- zincite (zinc oxide), N-In pair (N(O)–In(Zn)), charge +1, spin 1/2, about C1 symmetry, nucleus: Zn with 3 O at 1.93 to 1.96 Å and 1 N at 2.12 Å, 2.12 Å from the atom with the most spin: HSE06 (remark: the isotropic part lacks core polarization) ⁶⁷Zn HFC tensor eigenvalue of least magnitude -7.32 MHz, intermediate-magnitude principal value of the ⁶⁷Zn hyperfine tensor -37.8 MHz, principal component of A(⁶⁷Zn) with the largest absolute value -38.2 MHz
- InGaZnO4 (IGZO) in P2/m, Mg-Li pair (Mg(Zn)–Li(Zn)), Ga and Zn ordered in rows, charge 0, spin 1/2, about C1 symmetry, nucleus: Zn with 4 O at 1.97 to 2.03 Å, 2.03 Å from the atom with the most spin: HSE06 (remark: the isotropic part lacks core polarization) ⁶⁷Zn HFC tensor eigenvalue of least magnitude -13.0 MHz, intermediate-magnitude principal value of the ⁶⁷Zn hyperfine tensor -13.2 MHz, principal component of A(⁶⁷Zn) with the largest absolute value -15.4 MHz
- β-gallium(III) oxide, Zn-Al pair (Zn(Ga)–Al(Ga)), charge 0, spin 1/2, on the Ga site with 4 O at a mean 1.84 Å and the Ga site with 6 O at a mean 2.00 Å, about C1 symmetry, nucleus: Zn with 4 O at 1.89 to 2.03 Å, part of the defect, 2.03 Å from the atom with the most spin: HSE06 (remark: the isotropic part lacks core polarization) ⁶⁷Zn HFC tensor eigenvalue of least magnitude -8.85 MHz, intermediate-magnitude principal value of the ⁶⁷Zn hyperfine tensor -9.47 MHz, principal component of A(⁶⁷Zn) with the largest absolute value -12.8 MHz
- α-Al2O3 in R-3c, Ge on Al's site next to Zn on Al's site, charge -1, spin 1/2, about C3 symmetry, nucleus: Zn with 6 O at 1.93 to 2.22 Å, part of the defect, 2.8 Å from the atom with the most spin: HSE06 (remark: this charge is never the stable one; the isotropic part lacks core polarization) ⁶⁷Zn HFC tensor eigenvalue of least magnitude -0.95 MHz, intermediate-magnitude principal value of the ⁶⁷Zn hyperfine tensor -1.23 MHz, principal component of A(⁶⁷Zn) with the largest absolute value -1.23 MHz